First-principles data

crystal	symmetry	case	functional	frequency of the lowest Γ-point optical mode (negative values denote imaginary frequencies) [1/cm]
rhombohedral GaAlP2	R3m	-	LDA	91.76
rutile GeO2	P4_2/mnm	+2.4% equibiaxial strain in (001), other strain components zero	rigid-ion Morse (force field)	210.6
MgAg2Au	Fm-3m	-	PET-OMAD-S (machine-learned potential)	110.3
trigonal Ti4In2SiO	P-3m1	-	MACE-MPA-0 (machine-learned potential)	56.51